{"compound": "Ni₇As", "space_group": "Fm-3m, #225", "method": "r²SCAN", "bulk modulus [GPa]": 206}